Calculated properties

TASK run on In2Ga4O9 in P-3c1, #165 finished: theoretical E_g,dir^TASK − E_g,fund^TASK = 0.06 eV